| Crystal | Space group | Case | Functional | Remark | Formation energy per atom [eV atom⁻¹] | observed |
|---|---|---|---|---|---|---|
| rhombohedral ordered In₀.₅Ga₀.₅Se | R3m | - | PET-OMAD-S+D3(BJ) (machine-learned potential) | - | -0.45 | - |
| defect chalcopyrite CdGa2Se4 | I-4 | - | LAK | - | -0.78 | - |
| CrNiTe2 | P-3m1 | - | PBE | - | -0.08 | - |
| trigonal CuGaSSe | P3m1 | - | PBEsol | - | -0.41 | - |
| Mg2NiZnSn2 | R3m | - | PBEsol | - | -0.24 | - |
| orthorhombic ordered Ga₀.₅Al₀.₅P | Pmc2₁ | - | PBEsol | - | -0.48 | - |
| wurtzite aluminum arsenide | - | - | RPBE+D3 | doubtful: it includes the strain energy of another functional's geometry | -0.48 | AlAs (F-43m): formation enthalpy -27.8 kcal/mol (298 K) |
| monoclinic molybdenum ditelluride | P2₁/m | 2D sheet, 1 layer | PET-MAD-S 1.6 (machine-learned potential) | doubtful: it includes the strain energy of another functional's geometry | -0.27 | - |
| Hf3Nb2C5 | R-3m | - | r²SCAN+D3(BJ)-ATM | doubtful: it includes the strain energy of another functional's geometry | -0.99 | - |
| monoclinic Pb₂Be₂MgS₅ | C2/m | - | PET-OMAD-S (machine-learned potential) | - | -0.69 | - |
| orthorhombic AlB₂N₂P | Imm2 | - | r²SCAN | doubtful: it includes the strain energy of another functional's geometry | -0.73 | - |
| TiTaAl4 | Amm2 | - | LDA | - | -0.35 | - |
| In2Al8P5Sb2As3 | Cm | - | PBE | - | -0.39 | - |
| In2Ga2Sb3P | Fmm2 | - | SCAN | doubtful: it includes the strain energy of another functional's geometry | -0.18 | - |
| monoclinic ordered NiGe₀.₅Si₀.₅ | P2₁ | - | PBEsol | doubtful: it includes the strain energy of another functional's geometry | -0.32 | - |
| cubic cesium fluorosilicate | Fm-3m | - | r²SCAN+rVV10 | - | -3.48 | formation enthalpy -2801 kJ/mol (298 K) |
| orthorhombic TiNbMn₂Fe₂ | Cmc2₁ | - | PBEsol | doubtful: it includes the strain energy of another functional's geometry | -0.20 | - |
| Ga2TeSe | P-6m2 | - | optB88-vdW | doubtful: it includes the strain energy of another functional's geometry | -0.43 | - |
| rutile WO2 | P42/mnm | - | r²SCAN+rVV10 | doubtful: it includes the strain energy of another functional's geometry | -2.07 | WO2 (P21/c): formation enthalpy -570 kJ/mol (298 K) |
| monoclinic Ba₄Zn₂Bi₃Sb | Cm | - | PBE | - | -0.78 | - |
| YScTaNbO8 | P2 | - | r²SCAN+D3(BJ)-ATM | - | -3.47 | - |
| rhombohedral InAlO₃ | R32 | - | PBE | - | -2.16 | - |
| monoclinic In₃Ga₃B₂N₈ | Cm | - | LDA | doubtful: it includes the strain energy of another functional's geometry | -0.41 | - |
| Te4S5 | P1 | - | LDA | doubtful: it includes the strain energy of another functional's geometry | -0.01 | - |